{"compound": "Cr3Mn2ZnSi9", "space_group": "C2", "method": "r²SCAN", "high-frequency dielectric constant ε_∞ (r2SCAN)": 28.33}
{"compound": "Ba2NI", "space_group": "R3m", "method": "r²SCAN", "high-frequency dielectric constant ε_∞ (r2SCAN)": 5.56}
{"compound": "BiSbSeS2", "space_group": "R3m", "method": "r²SCAN", "high-frequency dielectric constant ε_∞ (r2SCAN)": 14.88}
{"compound": "hexagonal SrLaAgBr6", "space_group": "P-6", "method": "r²SCAN", "high-frequency dielectric constant ε_∞ (r2SCAN)": 4.11}
{"compound": "2H ε-GaSe", "lab value": "electronic permittivity = 7.3 (ε, single crystal, in the basal plane, 298 K, near 1 um, interference fringes)", "method": "r²SCAN", "high-frequency dielectric constant ε_∞ (r2SCAN)": 6.86}
{"compound": "monoclinic Rb2(NO2)Br", "space_group": "Cm", "method": "r²SCAN", "high-frequency dielectric constant ε_∞ (r2SCAN)": 2.27}
{"compound": "simmonsite Na2LiAlF6", "method": "r²SCAN", "high-frequency dielectric constant ε_∞ (r2SCAN)": 1.90}
{"compound": "rhombohedral CoScO3", "space_group": "R3c", "method": "r²SCAN", "high-frequency dielectric constant ε_∞ (r2SCAN)": 7.97}
{"compound": "orthorhombic Cs2PoSeS", "space_group": "Imm2", "method": "r²SCAN", "high-frequency dielectric constant ε_∞ (r2SCAN)": 5.96}
{"compound": "tetragonal ordered CuGa0.5Al0.5S2", "space_group": "I-4", "method": "r²SCAN", "high-frequency dielectric constant ε_∞ (r2SCAN)": 6.64}
{"compound": "Ruddlesden–Popper Cs2PbI2Cl2", "method": "r²SCAN", "high-frequency dielectric constant ε_∞ (r2SCAN)": 3.49}
{"compound": "orthorhombic K2PtTe2", "space_group": "Immm", "method": "r²SCAN", "high-frequency dielectric constant ε_∞ (r2SCAN)": 6.46}
{"compound": "cubic LiZnP", "space_group": "F-43m", "method": "r²SCAN", "high-frequency dielectric constant ε_∞ (r2SCAN)": 8.81}
{"compound": "tetragonal Ta2O5", "space_group": "I41/amd", "lab value": "Ta2O5 (phase not stated): electronic permittivity = 4.84 (refractive index squared)", "method": "r²SCAN", "high-frequency dielectric constant ε_∞ (r2SCAN)": 4.87}
{"compound": "tetragonal KAlSiTe4", "space_group": "P4/nbm", "method": "r²SCAN", "high-frequency dielectric constant ε_∞ (r2SCAN)": 5.92}
{"compound": "monoclinic CaC4O4", "space_group": "C2/m", "method": "r²SCAN", "high-frequency dielectric constant ε_∞ (r2SCAN)": 2.95}
{"compound": "CsSn2Cl5", "space_group": "I4/mcm", "method": "r²SCAN", "high-frequency dielectric constant ε_∞ (r2SCAN)": 3.80}
{"compound": "hexagonal BaBr2", "space_group": "P-6", "method": "r²SCAN", "high-frequency dielectric constant ε_∞ (r2SCAN)": 3.51}
{"compound": "monoclinic Ca4C3H4", "space_group": "C2/m", "method": "r²SCAN", "high-frequency dielectric constant ε_∞ (r2SCAN)": 5.14}
{"compound": "tetragonal CuZn2GaS4", "space_group": "I-4", "method": "r²SCAN", "high-frequency dielectric constant ε_∞ (r2SCAN)": 6.26}
{"compound": "monoclinic La2AgSBr5", "space_group": "Pm", "method": "r²SCAN", "high-frequency dielectric constant ε_∞ (r2SCAN)": 4.98}
{"compound": "rhombohedral NaLa5Ti5O18", "space_group": "R3", "method": "r²SCAN", "high-frequency dielectric constant ε_∞ (r2SCAN)": 5.55}
{"compound": "tetragonal Tl4MoO5", "space_group": "I4", "method": "r²SCAN", "high-frequency dielectric constant ε_∞ (r2SCAN)": 6.83}
{"compound": "La3ONS2", "space_group": "C2/m", "method": "r²SCAN", "high-frequency dielectric constant ε_∞ (r2SCAN)": 5.59}
{"compound": "tetragonal AgReO4", "space_group": "I41/a", "method": "r²SCAN", "high-frequency dielectric constant ε_∞ (r2SCAN)": 4.52}
{"compound": "tetragonal BaPbBr2F2", "space_group": "P4mm", "method": "r²SCAN", "high-frequency dielectric constant ε_∞ (r2SCAN)": 3.92}
{"compound": "cubic PbI2", "space_group": "Pn-3m", "lab value": "PbI2 (P-3m1): electronic permittivity = 5.9 (along c, infrared reflectivity)", "method": "r²SCAN", "high-frequency dielectric constant ε_∞ (r2SCAN)": 5.45}
{"compound": "tetragonal TlCl", "space_group": "I41/amd", "lab value": "TlCl (Pm-3m): electronic permittivity = 5.1 (table mostly at 300 K)", "method": "r²SCAN", "high-frequency dielectric constant ε_∞ (r2SCAN)": 4.74}
{"compound": "scheelite-type KTcO4", "space_group": "I41/a", "method": "r²SCAN", "high-frequency dielectric constant ε_∞ (r2SCAN)": 2.71}
{"compound": "monoclinic Na2Ca5I12", "space_group": "C2/m", "method": "r²SCAN", "high-frequency dielectric constant ε_∞ (r2SCAN)": 3.30}
{"compound": "Cd7In2Te10", "space_group": "C2", "method": "r²SCAN", "high-frequency dielectric constant ε_∞ (r2SCAN)": 7.80}
{"compound": "orthorhombic AgBiSCl2", "space_group": "Cmcm", "method": "r²SCAN", "high-frequency dielectric constant ε_∞ (r2SCAN)": 6.31}